formula  symmetry  system  functional  remark  magnetic moment [μB/atom]
hexagonal U2N3  -  (10-11) surface plane, 8.3 Å thick layer  r2SCAN meta-GGA  -  0.60
cubic ZnIrCrTi  F-43m  (110) surface plane, 8.5 Å thick layer  DFT-LDA  -  0.65
tetragonal Mn2Ge  I4/mmm  (001) surface plane, 12.3 Å thick layer  DFT-LDA  -  0.97
tetragonal MnMg3O4  I4/mmm  (100) surface plane, 10.6 Å thick layer  BEEF-vdW  not the ground state  0.62
ordered CoGa0.5Al0.5  -  slab model of the (110) surface, ~8 Å thick, outermost Al replaced by Mn  HSEsol  -  0.99
tetragonal Fe2YGeP  I4mm  (100) surface plane, 7.7 Å thick layer  DFT (PBEsol)  -  0.32
orthorhombic PtCoO3  Cmmm  -  r2SCAN-L  -  0.38
beta-Co2As2O7  C2/m  -  r2SCAN+rVV10  -  0.55
monoclinic Ni6Fe5Mn  C2/m  -  r2SCAN meta-GGA  -  1.85
Ta2VO6  P-31m  (11-20) surface, 7.7 Å film  TASK  -  0.26
tetragonal Zn5NiTi2  I4/mmm  (100) surface plane, 3.8 Å thick layer  HSE06 hybrid DFT  -  0.41
tetragonal Cu2NiMn  I-4m2  (100) surface plane, 7.2 Å thick layer  r2SCAN meta-GGA  -  1.16
rhombohedral MoCu2Cl6  R3  2D form, 1L  vdW-DF2  -  0.22
MnPtF6  R-3  (10-10) surface, 7.6 Å film  HSE06 hybrid DFT  not the ground state  0.53
trigonal AgCuTiF8  P3m1  -  DFT (PBEsol)  -  0.01
monoclinic AuCuNi8  C2/m  -  BLYP  -  0.41